Simulation summary

Q: What does r²SCAN give for CuRhS2 (R3m, no. 160)?
A: The energy of formation is -0.46 eV per atom.

Task: estimate the r²SCAN result for Mn2GaS4 (Fd-3m).
Answer: volume 19.0 Å³ per atom

Q: What does r2SCAN+rVV10 give for SnSe (Cmcm)?
A: The hole density of states mass is 1.1 m_e, the effective density of valence states at 300 K is 3e+19 per cm³ and the distance to the next valence band is 1.14 eV.

Task: estimate the r2SCAN+rVV10 result for C14H18Cl2N2O2 (P-1).
Answer: bulk over shear modulus 2.02, longitudinal sound speed 4.26 km/s, transverse sound speed 2.33 km/s, mean sound speed 2.59 km/s, Debye temperature 370 K and minimum lattice thermal conductivity 1.1 W/(m K)

Task: estimate the r2SCAN+rVV10 result for Cs3NaAg2Bi2 (Pm, no. 6).
Answer: energy above hull 46 meV/atom, cohesive energy 2.23 eV/atom, density 5.55 g/cm³ and formation energy with spin-orbit coupling -0.356 eV/atom

Q: What does r²SCAN give for YMgAu4Ga2 (R-3m, no. 166)?
A: The plasma frequency is 5.94 eV, the rms Fermi velocity is 8.57 ×10⁵ m/s, the resistivity times mean free path is 12.6 ×10⁻¹⁶ Ω m², the lowest plasma frequency is 4.84 eV, the highest plasma frequency is 6.42 eV and the resistivity times mean free path along best axis is 11.2 ×10⁻¹⁶ Ω m².

Q: What does r²SCAN give for Nb3CrMn2 (P4/mmm, no. 123)?
A: The site moments (Cr) is 1.03 μB and the site moments (Mn) is 0.29 μB.

Task: estimate the r²SCAN result for TaWGe (P-62m, no. 189).
Answer: field gradient Vzz (Ta) 20.6 ×10²¹ V/m², field gradient's asymmetry (Ta) 0.65, quadrupole coupling size (Ta) 1581 MHz, highest NQR line (Ta) 324 MHz, field gradient Vzz (W) 7.94 ×10²¹ V/m² and field gradient's asymmetry (W) 0.37

Q: What does r²SCAN give for HfPtZn2 (Cmcm, no. 63)?
A: The colour CIELAB (L*) is 76, the colour CIELAB (a*) is 2, the colour CIELAB (b*) is -3 and the colour CIELAB (C*) is 3.

Task: estimate the r2SCAN+rVV10 shifted to the HSE06 gap result for C2H3CuN4S (P2_1/c, no. 14).
Answer: onset of direct absorption at 1 per μm 3.77 eV, computed onset above band gap 0.15 eV, onset of direct absorption at 10 per μm 3.87 eV, direct absorption at 589 nm 0.00 per μm and efficiency of an ideal solar cell 0.5 μm thick by direct absorption 0.4 %

Task: estimate the r²SCAN result for YSc3Hf2N6 (C2/m, no. 12).
Answer: interband ε2 (0.5 eV) 9.8, interband ε2 (0.75 eV) 3.3, interband ε2 (1 eV) 1.3, interband ε2 (1.25 eV) 0.70, interband ε2 (1.5 eV) 0.37 and interband ε2 (2 eV) 0.18

Task: estimate the r²SCAN result for Sr4Au (Pm-3m, no. 221).
Answer: wavelength (dip in reflectance) 460 nm and reflectance (dip in reflectance) 46 %

Q: What does r2SCAN+rVV10 give for Cd3In4Cl10 (I4/mmm, no. 139)?
A: The mean Bader basin volume (Cd) is 14.9 Å³, the mean Bader basin volume (In) is 32.4 Å³ and the mean Bader basin volume (Cl) is 29.8 Å³.

Q: What does r²SCAN give for Mg2Pd6B (Fm-3m, no. 225) (remark: metallic, and in good metals electrons carry most of the heat)?
A: The bulk over shear modulus is 2.72, the longitudinal sound speed is 5.05 km/s, the transverse sound speed is 2.51 km/s, the mean sound speed is 2.82 km/s, the Debye temperature is 344 K and the minimum lattice thermal conductivity is 0.94 W/(m K).

Q: What does r2SCAN+rVV10 give for Rb2LaPmSe4 (P2/m, no. 10)?
A: The nearest neighbours (Pm–Se) is 2.96 Å, the nearest neighbours (La–Se) is 3.01 Å and the nearest neighbours (Rb–Se) is 3.42 Å.

Q: What does r²SCAN give for Zr3Co (Pnma, no. 62)?
A: The width of hyperbolic range is 0.00 eV and the mean interband ε2 from 800 to 2500 nm is 54.